First-principles data

[HSE06] alpha-quartz GeO₂ (space group P3₁21, trigonal), Mgᵢ center: nearest-neighbour distance dNN of Mg (neighbour: O), charge +2 = 2.04 Å, nearest-neighbour distance dNN of Mg (neighbour: O), charge 0 = 1.84 Å
[r²SCAN] wurtzite OZn (space group P6₃mc, hexagonal), Mgᵢ center: nearest-neighbour distance dNN of Mg (neighbour: O), charge +2 = 1.93 Å